Simulation summary

compound & space group & functional & remark & E$_{mix}$ (ref. Al$_2$Se$_2$Te and Al$_2$S$_2$Te, both I41md) [meV/atom] \\
\hline
monoclinic Al₂SSeTe & Cc & r2SCAN+D3(BJ) & doubtful: it includes the strain energy of another functional's geometry & 0.943 \\